Calculated properties

| Compound | Symmetry | Case | Functional | Result |
|---|---|---|---|---|
| ordered Mg<sub>0.5</sub>Zn<sub>0.5</sub>Se | P-4m2 | Fe substituting for Mg (FeMg), an ordered alloy | DD-RSH-CAM | nearest-neighbour Fe–Se distance, charge state +1 2.45 Å; distance of the Fe atom from the lattice site, charge +1 0.01 Å; nearest-neighbour Fe–Se distance, charge state 0 2.53 Å; distance of the Fe atom from the lattice site, charge 0 0.01 Å |
| 2H-MoSe<sub>2</sub> | P6<sub>3</sub>/mmc | Fe substituting for Mo (FeMo) | DD-RSH-CAM | nearest-neighbour Fe–Se distance, charge state 0 2.55 Å; distance of the Fe atom from the lattice site, charge 0 0.03 Å; nearest-neighbour Fe–Se distance, charge state -1 2.54 Å; distance of the Fe atom from the lattice site, charge -1 0.05 Å; nearest-neighbour Fe–Se distance, charge state -2 2.51 Å; distance of the Fe atom from the lattice site, charge -2 0.01 Å |